First-principles data

Crystal, Space group, Case, Method, Remark, Result
WSTe, P-3m1, "two-dimensional crystal, 5 layers", PBE+D3(BJ), doubtful: the gap is so narrow that the bands may be inverted, harmonic average of the effective mass of holes over crystal directions 0.467 m_e
MoSSe, P-3m1, "two-dimensional crystal, 2 layers", PBE+D3(BJ), -, E_vac − E_CBM 3.69 eV